- (101) surface of α-cristobalite SiO2 with 4.9 Q³ silanols/nm², band of the antisymmetric C-H stretch of CH3 bonded to Si (6 modes per cell) at the reacting site before the step O-SiMe3* + MgCp2 → O-Mg(C5H5)* + Si(C5H5)Me3 (earlier: SiMe3(NMe2) binds at O-H and loses NMe2 as HNMe2), 1.6 nm² cell: PBEsol (remark: such values missed their lab check in r2SCAN+rVV10) intensity-weighted mean harmonic frequency 3036 cm-1
- reaction of [Pt(OH)4(H2O)2] with C6H5N3 in water to give [Pt(C6H5N3)(OH)4(H2O)] and H2O, ligand, in any protonation state: benzotriazole: r2SCAN-D4/SMD//B3LYP-D4 with 12 explicit outer waters (remark: not checked against measurements, and ωB97M-V/SMD's mean absolute error on binding constants is 2.5 log units) log K at 25 °C 7.3
- reaction Mo((CH3)3CN)2Cl2* + O* → Mo(CH3C(CH2)(CH3)N)((CH3)3CN)Cl2* + OH* on Mo(110) precovered with 9.1 O per nm², 1.75 nm² cell: r2SCAN+rVV10//rev-vdW-DF2 (remark: the same calculation in rev-vdW-DF2 missed its lab check on clean surfaces' barriers; an adsorbed state may be short-lived; it may split as it lands) activation energy Ea (reference: reactants adsorbed separately) 1.69 eV
- amorphous In-Zn mixed oxide with a molar In-to-Zn ratio of 1:3, O atom (bonded to 2 In and 1 Zn at 1.97 to 2.13 Å), defect-free, quenched sample 6: LAK on r2SCAN geometries (remark: such values missed their lab check; a learned potential made the glass) ¹⁷O quadrupolar coupling constant C_Q 2.67 MHz